When C24H40N2Si2 in P-1, No. 2 is calculated with r2SCAN+rVV10, the mean electron effective mass is 8.60 m_e.